Simulation summary

r²SCAN+D4 predicts that rhombohedral Bi2Te3 (R-3m) has a net spin moment of 0.00 μB per atom.
r²SCAN gives ZnWN2 (P63/mmc, no. 194) a net spin moment of 0.00 μB per atom.
r²SCAN+rVV10 predicts that KScTe2 (Fd-3m) has a net spin moment of 0.00 μB per atom.
r²SCAN gives Co4Mn3CrS8 (P-4, no. 81) a net spin moment of 0.44 μB per atom.
r²SCAN gives ordered Ge0.5Si0.5O2 (P21, no. 4) a net spin moment of 0.00 μB per atom.
r²SCAN+rVV10 gives PbPtF6 (R-3, no. 148) a net spin moment of 0.00 μB per atom.
r²SCAN predicts that SnSi23O48 (Cmmm, no. 65) has a net spin moment of 0.00 μB per atom.
r²SCAN+rVV10 gives Li7BiS2 (P41212) a net spin moment of 0.00 μB per atom.
r²SCAN+rVV10 predicts that Cs3Sc8Zr4O8N8 (P3, no. 143) has a net spin moment of 0.00 μB per atom.
r²SCAN+rVV10 predicts that AcCuSb2 (P4/nmm, no. 129) has a net spin moment of 0.00 μB per atom.
r²SCAN predicts that Pr12AlGe8Si3 (Amm2) (remark: 4f moments left out) has a net spin moment of 0.00 μB per atom.
r²SCAN+rVV10 predicts that I-copper(I) tetrathiomolybdate has a net spin moment of 0.00 μB per atom.
r²SCAN gives LiHg2AlO4 (Pma2, no. 28) a net spin moment of 0.00 μB per atom.
r²SCAN predicts that Hf4PdAu (Cmmm) has a net spin moment of 0.00 μB per atom.
r²SCAN gives Fe8Co16Sn7Si (Fm-3m, no. 225) a net spin moment of 1.50 μB per atom.
r²SCAN+rVV10 predicts that indium monoiodide (InI) (Cmcm, no. 63) has a net spin moment of 0.00 μB per atom.